formula, case, theory, remark, result
pristine GaP(110), "reaction Te (adatom) + P (top layer) → Te (top layer) + P (adatom) (incorporation of an adatom), 1.25 nm² surface cell", RPBE//r2SCAN+rVV10, not checked against measurements, "energy of incorporation, negative if favored 0.25 eV"
clean (110) surface of InAs, "reaction Ga (adatom) + In (top layer) → Ga (top layer) + In (adatom) (incorporation of an adatom), surface cell area 1.57 nm²", RPBE//r2SCAN+rVV10, not checked against measurements, ΔE of incorporation (negative = energetically favorable) -0.49 eV